Computed values

crystal; symmetry; system; functional; remark; result
Pd-alloyed Al(111), with a top-layer Pd fraction of 0.25; -; -; PBEsol; the added element's arrangement is assumed; vacuum work function 4.11 eV
Ir; Fm3̄m; cleavage along a (111) plane doped with Cd at Ir sites, Cd coverage 3.91 atoms nm⁻² or 1 per 4 primitive 1×1 cells, no net cell charge, cleavage through a 2.22 Å interlayer gap, Cd on the relaxed free surface after separation; r²SCAN; -; vacuum work function (of the face with Cd) 4.88 eV